DFT results

r2SCAN+rVV10 predicts that Cs₃PdCl₅ [P4/mbm] has a conduction-band density-of-states effective mass of 18 mₑ, an effective density of states in the conduction band at room temperature of 2e+21 per cm³, an energy offset of the second conduction band from the first of 0.00 eV, a mh* of 12 mₑ, a hole DOS effective mass of 16 mₑ and a valence band effective density of states Nv at room temperature of 1.6e+21 per cm³.

DFT-r2SCAN gives Ag4OF2 [I4/mmm] an Im ε_inter at ħω = 3 eV of 3.6 and an Im ε_inter at ħω = 5 eV of 3.9.

r2SCAN+rVV10 predicts that InAlS₃ [P2₁/m] has a hole effective mass at 3° from the c axis of 0.91 mₑ, a hole effective mass along b of 3.4 mₑ and a hole mass 3° off the bc-plane normal of 4.8 mₑ.

r2SCAN+rVV10 gives SrRhSb [P2₁/c] an Im ε_inter at ħω = 3 eV of 8.6 and an Im ε_inter at ħω = 5 eV of 5.4.

DFT-r2SCAN predicts that CaScSe2 [R-3m] has a Bader volume averaged over Ca sites of 13.5 Å3, a Bader volume averaged over Sc sites of 11.8 Å3 and a Bader volume averaged over Se sites of 32.9 Å3.

DFT-r2SCAN gives Y₃Mg₃PtCuAg [P6̄] a first-neighbor distance r(Mg–Cu) of 2.70 Å, a first-neighbor distance r(Y–Pt) of 2.94 Å and a first-neighbor distance r(Mg–Ag) of 2.95 Å.

DFT-r2SCAN predicts that RuPd7 [Fm-3m] has a mean atomic volume of 15 Å^3/atom.

r2SCAN+rVV10 gives NaTlTe2 [P-6m2] an Im ε_inter at ħω = 3 eV of 5.0 and an Im ε_inter at ħω = 5 eV of 8.4.